Simulation summary

| formula | case | method | remark | log10 k_fwd (s⁻¹) at 200 °C | log10 k_fwd (s⁻¹) at 300 °C | log10 k_fwd (s⁻¹) at 400 °C | log10 of the reverse rate coefficient in s⁻¹ per surface site at 300 °C, for unit coverages of the reacting species |
|---|---|---|---|---|---|---|---|
| splitting of Rh(acac)* into Rh(CH3C(O)CHC(CH2)O)* and H* on the (100) surface of rhodium | acac: acetylacetonate | harmonic transition-state theory on rev-vdW-DF2 | this method missed its lab check on barriers | 10.7 | 11.1 | 11.4 | 6.8 |